cubic InAs (space group F-43m), tin substituting for arsenic (Sn_As), charge state +1, 2 unpaired electrons, free-carrier scattering neglected, defect concentration 1 × 10²⁰ cm⁻³ by PBEsol (partly with r²SCAN force constants) + T-matrix and Boltzmann transport (remark: the same calculation in r2SCAN missed its lab check on dopants that give free carriers; the defect's scattering is probably a little low; leaves out scattering by the defect's spin or reorientation; rough, as its electronic state depends on the k-points; the host's gap nearly or wholly closes in this functional) => 300 K lattice thermal conductivity with phonon MFPs boundary-limited to 20 nm 2.32 W m-1 K-1, 300 K lattice thermal conductivity with phonon MFPs boundary-limited to 100 nm 4.17 W m-1 K-1, 300 K lattice thermal conductivity with phonon MFPs boundary-limited to 1000 nm 7.22 W m-1 K-1
low-quartz SiO2(0001) with 9.7 geminal silanols per square nanometre, in which 6.3 OH per square nanometre have been exchanged for F, one impact of a neutral 25 eV Ar atom, incident along the normal, aimed at a point 0.1 Å from the highest Si atom, on a line that passes 1.10 Å from F 0.1 Å above the top and 1.50 Å from O 0.4 Å below the top, slab at 0 K, at the moment of the greatest force on the projectile by r2SCAN meta-GGA (remark: not checked against measurements; one trajectory, not a mean) => relative potential energy (reference: substrate at rest, projectile far from the surface) 8.91 eV
H_i in a-In-Ti-O (In:Ti = 5:1), site average by HSE06 hybrid DFT (remark: a learned potential made the glass; not checked against measurements; in r2SCAN it would probably ionise first at some sites) => E_a,min of a single metal-to-metal H hop, q = -1 0.67 eV
hydroxylated m-HfO2(-111) surface (OH coverage: 2.3 nm⁻² terminal, 2.3 nm⁻² bridging), band of the C-H stretch of CH bonded to two C and Ru (5 modes per cell) at the reacting site after the step O-H* + RuCp2 → O-Ru(C5H5)* + CpH, computational cell 1.3 nm² in area by DFT (PBEsol) (remark: not checked against measurements; the product may have lower forms) => integrated IR absorption intensity per cell, polarised along the surface normal 6.2 km/mol
CH3CH2I* → C2H5* + I* on Ru(0001) at a C2H5 precoverage of 4.9 nm⁻², slab area 1.02 × 10⁻¹⁴ cm² per cell by r²SCAN+rVV10//rev-vdW-DF2 (remark: the same calculation in rev-vdW-DF2 missed its lab check on clean surfaces' barriers; the layer has a lower arrangement that the search missed; the program warned about an electronic state; the search may have missed a lower arrangement of the layer) => forward barrier E_a,fwd, referenced to the adsorbed reactant 0.28 eV, reverse E_a relative to isolated adsorbed products 2.02 eV, transition-state destabilization relative to the clean surface, both energies referenced to the gas (positive = less stable) 0.76 eV
Si(100)-(2×1), with one OH and one H on each dimer, and every OH on the same side of the row, surface Si atom (bonded to O and 2 Si, and to C of the adsorbate; 1.4 Å below the adsorbate-free surface's top heavy atom) beside reacted CH2 (inserted into a surface Si-Si bond), coverage 0.85 per nm² by r²SCAN ΔSCF on r²SCAN+rVV10 geometries (remark: the surface is metastable, as it has a lower form; other products may be lower) => binding energy E_b of the silicon 2p3/2 level with respect to the vacuum level of the surface without adsorbates (calibrated to one measured line) 104.72 eV, silicon 2p3/2 core-electron binding energy shift (ΔCEBE) from the same level in the substrate 1.15 eV, initial-state contribution to the substrate-referenced silicon 2p3/2 binding-energy shift 0.53 eV, ΔBE_final(Si 2p3/2) vs. substrate peak 0.62 eV
AbA–BcB stacking of bilayer WSSe with its Se-W-S sheets in Se-to-Se contact, biaxial strain of -2%, stacking sequence read from the bottom up, capital letters denote anions by optB86b-vdW (remark: not checked against measurements; sensitive to the choice of valence shells) => distance from the top atomic plane of the lower layer to the bottom atomic plane of the upper layer 3.279 Å
transition state of the gas-phase protolysis Rh(C2H4)2Cp + CH3CH2OH → Rh(CH3CH2O)(C2H4)2 + CpH, on the S = 0 spin surface by ωB97X-D3(BJ) => imaginary frequency magnitude 599 1/cm, sum of Hirshfeld charges on the atoms of the first reactant 0.14 e
Zr replacing Si at the coincidence-lattice interface between Si-terminated CoSi2(111) and Ta-terminated TaN(0001) in the WC structure, 0.86 nm² of interface per solute atom, surface cell ratio 7:12, relative rotation 10.9°, residual TaN strain -2.2% / -2.2% by r2SCAN meta-GGA (remark: this method missed its lab check; an idealized interface, with no sites tried inside the TaN; the conductor would break within itself first) => Rice-Wang strengthening energy per solute atom (positive = strengthening, negative = embrittling), solute remaining on the CoSi2 surface 0.29 eV, change in ideal work of separation per unit area on solute segregation, solute remaining on the CoSi2 surface 0.05 J m-2
HfSiO4 (space group I41/amd), La on Hf's site next to P on Si's site, charge -2, atom: P with 3 O at 1.57 Å and 1 Si at 2.30 Å, part of the defect by r²SCAN ΔSCF (remark: such values missed their lab check, which had only other elements) => P 2p BE shift referenced to the phosphorus-on-silicon defect with charge +1 -3.18 eV, P 2p initial-state CLS vs. P_Si (q = +1) -2.88 eV, final-state component of the P 2p CLS (vs. P_Si with q = +1) -0.30 eV
a free-standing (111) film of 6 cation layers cut from polar orthorhombic (Pca21) Hf0.5Zr0.5O2, polar axis c, Hf and Zr in alternate planes, with 1 × (OH⁻ added on the positive face and H⁺ added on the negative face), doped with 2 N for O and 1 O vacancy per 45 Å² cell, dopants in the outermost cation layer at the polarization's positive face by r²SCAN+rVV10 (remark: not checked against measurements; includes a lasting rearrangement of the host) => mean doping-induced bond-vector change in cation layer 1 from the positive polar face 0.39 Å, mean doping-induced bond-vector change in cation layer 2 from the positive polar face 0.07 Å, mean doping-induced bond-vector change in cation layer 3 from the positive polar face 0.01 Å, mean doping-induced bond-vector change in cation layer 4 from the positive polar face 0.00 Å, mean doping-induced bond-vector change in cation layer 5 from the positive polar face 0.00 Å, mean doping-induced bond-vector change in cation layer 6 from the positive polar face 0.00 Å
TiI3–I bond-breaking step TiI4* → TiI3* + I* on Al-terminated Al3Ti(110) with 5.7 C2H5 nm⁻² preadsorbed, slab area 1.4 × 10⁻¹⁴ cm² per cell by RPBE//rev-vdW-DF2 (remark: the saddle has no imaginary mode on a rigid slab; the program warned about an electronic state; the layer rearranges into a higher form than its reference, and a lower one may exist) => transition-state energy relative to the gas-phase reactant 2.26 eV
bond scission in CH2CH(CH2)NC(CH2)NC(CH2)CH2* to give CH2C(CH2)NC(CH2)N* and CH2CHCH2* on NiSi(010) with a mixed Ni–Si termination (axis convention b < a < c) by RPBE//rev-vdW-DF2 (remark: may include a sideways shift of the top layer, which this method favours) => forward barrier E_a,fwd, referenced to the adsorbed reactant 0.76 eV
α-Al2O3 (space group R-3c), gallium–lanthanum defect pair (Ga_Al–La_Al), minimum-energy configuration at every charge state by r2SCAN meta-GGA (remark: not checked against measurements) => minimum principal component of the elastic dipole tensor for q = 0 (positive = expansive) 22.1 eV, intermediate eigenvalue of the elastic dipole tensor in charge state 0 (positive for lattice expansion) 39.9 eV, largest principal value of the elastic dipole tensor in charge state 0 (positive for lattice expansion) 40.4 eV
gas-phase oxidative addition Rh(C2H4)Cp + H2S → RhH(C2H4)Cp(SH) by PW6B95-D3(BJ)//ωB97X-D3(BJ) (remark: the same calculation in ωB97M-V missed its lab check on transition metals' reaction enthalpies) => Δ_rH(298 K) -110.8 kJ mol⁻¹
RuAl(110) slab with Al/Ru termination and a NO adsorbate layer, slab area 1.01 × 10⁻¹⁴ cm² per cell by RPBE//rev-vdW-DF2 (remark: not checked against measurements) => average chemisorption or physisorption energy per adsorbate at 13.8 per nm², negative if bound -1.25 eV